formula & case & functional & remark & QCC C_Q for In-115 [MHz] \\
\hline
InGaZnO$_{4}$ in the amorphous phase & In atom (bonded to 6 O; to 5 O without the defect; 2.78 Å from the defect) at interstitial H (charge -1; as a hydroxyl; nearest metals Zn at 2.2 Å, Zn at 2.4 Å, In at 2.8 Å, Ga at 2.9 Å and Zn at 3.1 Å) & LAK on r2SCAN geometries & such values missed their lab check, which had only other elements; a learned potential made the glass; metals trap two of the electrons, and in HSE06 such forms are almost never as stable as charge +1; includes a lasting rearrangement of the glass & 108 \\